Calculations on Al migration along the Σ5 (310)[001] symmetric tilt grain boundary in fcc Cu with RPBE (remark: the same calculation in r2SCAN missed its lab check) yield a segregation energy from its most stable site in bulk Cu (negative if bound) of -0.10 eV.
Calculations on MoCl5 adsorbed on a full inhibitor layer of bis(dimethylamino)dimethylsilane (bound by SiMe2(NMe2)2 + H* → SiC4H12N* + C2H7N; 2.0 per nm²) on amorphous TiO2 with 4.1 OH per nm² (1.46 nm² cell) with transition-state theory on optB88-vdW//r2SCAN+rVV10 (remark: not checked against measurements; one patch of a glass that a learned potential made; the adsorbed precursor is ionized, so this holds only at about one per cell; with estimated vibrations) yield a Arrhenius activation energy of molecular desorption (400 °C) of 0.88 eV, a log10 of the rate constant of molecular desorption in s⁻¹ (250 °C) of 8.0, a log10 of the rate constant of molecular desorption in s⁻¹ (400 °C) of 9.9 and a log10 of the rate constant of molecular desorption in s⁻¹ (550 °C) of 11.1.
Calculations on the reaction N-H* + N-Hf(NH2)3* → (N)2Hf(NH2)2* + NH3 (condensation; following N-H* + HfCl4 → N-HfCl3* + HCl and then N-HfCl3* + NH3 → N-HfCl2(NH2)* + HCl and then N-HfCl2(NH2)* + NH3 → N-HfCl(NH2)2* + HCl and then N-HfCl(NH2)2* + NH3 → N-Hf(NH2)3* + HCl; the grafted Hf is bonded to one N and two NH2 of the surface) on β-Si3N4(0001) with 6.0 NH2 and 6.0 NH per nm² (1.50 nm² cell) with r2SCAN+rVV10 (remark: not checked against measurements) yield an activation barrier of 0.29 eV, a reverse barrier (from the adsorbed products) of 0.67 eV and an overall barrier (largest rise from any state to a later one, desorption included) of 0.39 eV.
Calculations on Ti(CH3)* → Ti(CH2)* + H* on the Si-terminated C54-TiSi2(111) surface with r2SCAN+rVV10//rev-vdW-DF2 (remark: this method puts whole depositions too far uphill) yield a reaction energy (each species adsorbed separately) of 0.22 eV.
With RPBE//rev-vdW-DF2, we obtain for SiF3 adspecies on the Si-terminated (011) surface of IrSi (cell axes b < a < c) (remark: the same calculation in rev-vdW-DF2 missed its lab check) a formation energy (against HF(g), SiH4(g) and H2(g)) of -4.10 eV.
With rev-vdW-DF2, we obtain for Al(N(CH3)2)2 adsorbed on Al-terminated θ-CuAl2(001) a work function change on adsorption (one adsorbate per 1.46 nm²) of -0.74 eV and a highest harmonic wavenumber of the adsorbate of 2990 cm-1.
Calculations on a vacancy on the nickel sublattice in orthorhombic NiSi (Pnma) with DFT-PBEsol (remark: the same calculation in r2SCAN missed its lab check on diffusion in compounds; a lower path may exist) yield a migration barrier (along a) of 2.49 eV, an activation energy of diffusion, formation plus migration (along a, stoichiometric crystal at 300 °C) of 3.80 eV, a migration barrier (along b) of 2.02 eV, an activation energy of diffusion, formation plus migration (along b, stoichiometric crystal at 300 °C) of 3.33 eV, a migration barrier (along c) of 2.49 eV and an activation energy of diffusion, formation plus migration (along c, stoichiometric crystal at 300 °C) of 3.80 eV.
Calculations on the aqueous equilibrium [Cu(H2O)4]⁺ + C4H5NO4²⁻ ⇌ [Cu(C4H5NO4)(H2O)]⁻ + 3 H2O (ligand, in any protonation state: iminodiacetate) with r2SCAN-D4/SMD//B3LYP-D4 with 12 explicit outer waters (remark: the same calculation in ωB97M-V/SMD missed its lab check; the method's mean absolute error on like measurements is 1.9 log units; a structure keeps a stray imaginary mode) yield a log10 of the binding constant at 25 °C of 8.2.
Calculations on the reaction Au(C2H4)⁺(g) → Au⁺(g) + C2H4(g) with ωB97M-V//ωB97X-D3(BJ) (remark: not checked against measurements) yield a dissociation energy at 0 K of 2.70 eV.
Calculations on the model's 4 O atoms bonded to four Al in the amorphous Al2O3 in a stack of Al2O3 on Ge(001) with PBEsol on HSE06 geometries (remark: atoms' shifts narrowly missed their lab check; one small model of the interface) yield a mean initial-state O 1s binding-energy shift (relative to the mean line inside the amorphous Al2O3) of 0.37 eV, a lowest initial-state O 1s binding-energy shift (relative to the mean line inside the amorphous Al2O3) of -0.06 eV and a highest initial-state O 1s binding-energy shift (relative to the mean line inside the amorphous Al2O3) of 0.81 eV.
With HSE06+D3(BJ)//r2SCAN+rVV10, we obtain for a supported Pd_2 cluster on bare AlN(10-10) (lowest form found, unreacted with the surface) (remark: the same calculation in r2SCAN+rVV10 missed its lab check) a binding energy per atom against isolated adatoms (positive if bound) of 0.11 eV, an energy to detach one atom as an isolated adatom of 0.22 eV and a binding energy per atom against free atoms (positive if bound) of 2.84 eV.
Calculations on the reaction CH2CCH2* → CH2CCH* + H* on Mo/N-terminated β-Mo2N(001) with harmonic transition-state theory on RPBE//rev-vdW-DF2 yield a log10 of the forward rate constant in s⁻¹ (200 °C) of 8.8, a log10 of the forward rate constant in s⁻¹ (300 °C) of 9.6, a log10 of the forward rate constant in s⁻¹ (400 °C) of 10.2, a log10 of the backward rate constant in s⁻¹ (300 °C, per site at unit coverages) of 8.5 and a log10 of the reaction probability per collision from the gas (300 °C) of 0.0.
Calculations on the aqueous cleavage of the As-O bond of As(OH)2-OAs(OH)2 (a cluster model of the native oxide of a III-V compound of As) by H3PO4 (3 further explicit waters, etchant at 1 mol/L, direct path with no adduct) with r2SCAN-D4/SMD//B3LYP-D4 (remark: this method missed its lab check) yield a Gibbs energy barrier at 25 °C (largest rise from the reactants or any minimum reached first) of 52.6 kJ/mol and a log10 of the Eyring rate per bond in s⁻¹ (25 °C, 1 mol/L of etchant) of 3.6.
With r2SCAN on HSE06 geometries, we obtain for an interstitial iron atom in m-HfO2 (charge +2, spin 2, about Ci symmetry, nucleus: Fe with 4 O at 1.94 to 1.98 Å and 2 Hf at 2.54 Å, part of the defect and with the most spin) (remark: transition-metal guests' couplings missed their lab check; the orbital term is left out, and may be large) an isotropic ⁵⁷Fe hyperfine coupling a of -8.38 MHz and an axial ⁵⁷Fe hyperfine coupling b (A∥ = a + 2b) of -4.70 MHz.
With HSE06 ΔSCF on r2SCAN geometries, we obtain for an indium-for-tin substitution complexed with a niobium-for-tin substitution in rutile SnO2 (P42/mnm) (charge 0, atom: O with 1 Nb at 1.91 Å, 1 Sn at 2.08 Å and 1 In at 2.25 Å, 1.9 Å from the defect) (remark: such values missed their lab check) a core-level O 1s binding-energy shift (relative to the perfect crystal) of 0.01 eV.
With DFT-PBEsol, we obtain for polar orthorhombic (Pca21) Hf0.5Zr0.5O2 with Ca on 3.12% of the cation sites and compensating vacancies on 1.56% of the O sites ((001) film at +2% biaxial strain, one quasi-random Zr16Hf15CaO63 cell, single domain, axis 1 the long one and 3 along the polarization as counted from fluorite) (remark: not checked against measurements) a piezoelectric constant e33 of -1.91 C/m², a piezoelectric constant e31 of -2.60 C/m², a piezoelectric constant e32 of -1.86 C/m², a piezoelectric constant e15 of -0.52 C/m² and a piezoelectric constant e24 of 0.50 C/m².
Calculations on a pair of neutral Ga and W atoms in vacuum (lowest electronic state found, the interaction energy over the bare nuclei's repulsion) with scalar-relativistic r2SCAN (remark: not checked against measurements; lacks spin-orbit coupling, which matters here) yield a screening function (1.6 Å apart) of 0.000540, a screening function (1.8 Å apart) of 0.000210, a screening function (2 Å apart) of 2.14e-05, a screening function (2.2 Å apart) of -6.69e-05 and a screening function (2.4 Å apart) of -0.000124.
With scalar-relativistic LDA, we obtain for a pair of neutral Ru and Pb atoms in vacuum (lowest electronic state found, relative to the separate atoms) (remark: not checked against measurements; lacks spin-orbit coupling, which matters here) an interaction energy (1.1 Å apart) of 190.8 eV, an interaction energy (1.2 Å apart) of 123.9 eV, an interaction energy (1.3 Å apart) of 80.04 eV, an interaction energy (1.4 Å apart) of 51.14 eV, an interaction energy (1.5 Å apart) of 32.08 eV and an interaction energy (1.6 Å apart) of 19.49 eV.
With optB88-vdW on rev-vdW-DF2 geometries, we obtain for an ordered monolayer of the phosphonic acid C6H6F9O3P (R-PO(OH)2 → RPO3H* + ½ H2, R = 1H,1H,2H,2H-perfluorohexyl) on Mo(110) (clean surface) (2.38 molecules per nm², 1 per cell) (remark: this kind of calculation missed its lab check; such changes were mostly too negative; noisy by about 0.05 eV) a change in work function on coating of 0.00 eV.
Calculations on the reaction Ru(dmbd)(CO)3 → Ru(dmbd)(CO)2* + CO* (Ru(dmbd)(CO)3 = tricarbonyl(2,3-dimethylbutadiene)ruthenium) on (0001) face of ruthenium with atomic oxygen adsorbed in one of every four hcp hollows (2×2 periodicity) (1.01 nm² cell) with rev-vdW-DF2//r2SCAN+rVV10 (remark: not checked against measurements) yield a reaction energy (from the separated reactants to the adsorbed products) of -3.22 eV.
With DFT-r2SCAN, we obtain for an arsenic-for-silicon substitution in quartz (SiO2) (P3221) (charge -1) a Bader charge of O (mean over 2 atoms 1.8 Å from the defect's centre) of -1.42 e, a Bader charge of O (mean over 2 atoms 1.9 Å from the defect's centre) of -1.48 e, a Bader charge of Si (mean over 4 atoms 3.2 Å from the defect's centre) of 3.21 e, a Bader charge of O (mean over 2 atoms 3.4 Å from the defect's centre) of -1.62 e, a Bader charge of O (mean over 2 atoms 3.6 Å from the defect's centre) of -1.62 e and a Bader charge of O (mean over 3 atoms 3.8 Å from the defect's centre) of -1.62 e.
With harmonic transition-state theory on r2SCAN+rVV10//rev-vdW-DF2, we obtain for the reaction Rh(C2H5)F5* + H* → RhF5* + C2H6* on Rh(111) (remark: the same calculation in rev-vdW-DF2 missed its lab check on barriers; the energy of spin polarization is rev-vdW-DF2's; only an estimate, as no saddle converged; the slab's lower magnetic state isn't used) a log10 of the forward rate constant in s⁻¹ (200 °C, per site at unit coverages) of -1.9, a log10 of the forward rate constant in s⁻¹ (300 °C, per site at unit coverages) of 0.8, a log10 of the forward rate constant in s⁻¹ (400 °C, per site at unit coverages) of 2.6 and a log10 of the backward rate constant in s⁻¹ (300 °C, per site at unit coverages) of -5.4.
With DFT-r2SCAN, we obtain for an additional Ru atom in F-doped silica glass (SiOF) with 7% F (charge +1, mean over cells' lowest sites) (remark: the glass is a bond-switching model) a Bader charge of Ru of 0.81 e and a net spin moment of 3 μB.
Calculations on an In atom (neighbours O at 2.08, 2.14, 2.21, 2.23, 2.26 and 2.35 Å; nearest metal Zn at 3.11 Å; 5.01 Å from the defect) at an O vacancy holding one H (charge 0; as H on metal; the missing O was bonded to 4 In; nearest metals In at 2.1 Å, In at 2.1 Å, In at 2.6 Å, In at 2.6 Å and In at 2.9 Å) in amorphous multicomponent oxide with In, Ga and Zn cations in a mole ratio of 3:1:1 with LAK on r2SCAN geometries (remark: not checked against measurements; a learned potential made the glass; it may ionize in a larger cell; the isotropic part lacks core polarization; this form is never the stable one in HSE06) yield an isotropic ¹¹⁵In hyperfine coupling of 122 MHz, a principal ¹¹⁵In hyperfine value (smallest in size) of 120 MHz, a principal ¹¹⁵In hyperfine value (middle in size) of 120 MHz and a principal ¹¹⁵In hyperfine value (largest in size) of 126 MHz.
Calculations on the gas-phase reaction W(CO)5(py) → W(CO)5 + pyridine (py: pyridine) with PBE0-D3(BJ) (remark: this method missed its lab check) yield a bond dissociation enthalpy at 298 K of 158.4 kJ/mol and a reaction entropy at 298 K and 1 bar of 170 J/(mol K).
Calculations on a ruthenium-for-aluminum substitution in rhombohedral perovskite LaAlO3 with DD-RSH-CAM yield a zero phonon line (hole capture at charge 0) of 3.20 eV, a relaxation energy (hole capture at charge 0) of 0.99 eV, a mean phonon energy (hole capture at charge 0) of 81 meV, a lower bound on the Huang Rhys factor (hole capture at charge 0) of 12.2, a classical barrier to nonradiative capture (hole capture at charge 0) of 1.23 eV and an emission peak if radiative (hole capture at charge 0) of 2.21 eV.
Calculations on HF2⁻-mediated cleavage of the Ge-O bond of Ge(OH)3-OH in water (3 further explicit waters, etchant at 1 mol/L, associative path) with r2SCAN-D4/SMD//B3LYP-D4 (remark: this method missed its lab check) yield a Gibbs energy of the product complex relative to the separated reactants (25 °C) of -21.8 kJ/mol.
Calculations on interstitial H (charge -1; 4.5 Å into the monoclinic HfO2 from the interface; nearest its centre are H at 0.0 Å, Hf at 2.0 Å and Hf at 2.1 Å) in a stack of amorphous SiO2 with a monoclinic HfO2(001) overlayer with PBEsol on HSE06 geometries (remark: atoms' shifts narrowly missed their lab check; one small model of the interface) yield an initial-state O 1s binding-energy shift caused by the defect (one atom 2.5 Å from the defect's centre, the lower in value of 2 sorts there) of -0.26 eV, an initial-state O 1s binding-energy shift caused by the defect (one atom 2.5 Å from the defect's centre, the higher in value of 2 sorts there) of -0.15 eV, an initial-state O 1s binding-energy shift caused by the defect (one atom 2.6 Å from the defect's centre) of -0.18 eV, an initial-state O 1s binding-energy shift caused by the defect (one atom 3.1 Å from the defect's centre) of -0.16 eV, an initial-state Hf 4f binding-energy shift caused by the defect (mean over 2 atoms 3.1 Å from the defect's centre) of -0.17 eV and an initial-state Hf 4f binding-energy shift caused by the defect (one atom 3.2 Å from the defect's centre) of -0.15 eV.
Calculations on an In atom (bonded to 4 O; to 5 O without the defect; 3.88 Å from the defect) at an O vacancy (charge +2; the missing O was bonded to 1 In and 2 Ga; nearest metals Ga at 1.9 Å, Ga at 2.0 Å, In at 2.6 Å, In at 3.0 Å and Zn at 3.5 Å) in reduced-density amorphous InGaZnO4 (ρ = 5.24 g cm⁻³) with DFT-r2SCAN (remark: such values missed their lab check, which had only other elements; a learned potential made the glass) yield a quadrupole coupling C_Q of ¹¹⁵In of -375 MHz and a field-gradient asymmetry η of 0.87.
Calculations on interstitial F in non-crystalline In-Zn oxide of metal ratio In:Zn = 1:3 (at a site where it rests at charge -1 as a fluoride ion, with F bonded to Zn at 2.04 Å, Zn at 2.09 Å, Zn at 2.26 Å, Fermi level at the conduction band minimum, against ½F2) with DFT-r2SCAN (remark: a learned potential made the glass; not checked against measurements; one site in one model) yield a formation energy (charge -1) of -3.08 eV.
With transition-state theory on r2SCAN+rVV10, we obtain for the reaction C (adatom) + Si (top layer) → C (top layer) + Si (adatom) (an adatom's exchange into the top layer) on clean Si(001)-(2×1) under −1.5% biaxial strain (2.29 nm² cell) (remark: not checked against measurements) a log10 of the rate constant of crossing the barrier in s⁻¹ (400 °C) of 5.1, a log10 of the rate constant of crossing the barrier in s⁻¹ (600 °C) of 6.9, a log10 of the rate constant of crossing the barrier in s⁻¹ (800 °C) of 8.1 and a log10 of the rate constant of crossing the barrier in s⁻¹ (1000 °C) of 8.9.
With ωB97X-D3(BJ), we obtain for gaseous MoSF2⁺ (doublet, cation of: difluorosulfidomolybdenum) a zero-point energy of 0.172 eV.